Calculated properties

At the HSE06 level, the (100) CoSi3P3 surface [No. 4] (top layer a half-occupied layer of Si, then P, from the bulk band edges) shows an electron affinity (EA) of 3.91 eV.
According to r2SCAN+rVV10, the (0001) surface of Sc2CF2 [R-3m] (ending in F over Sc, from the bulk band edges) has an electron affinity (EA) of 3.77 eV.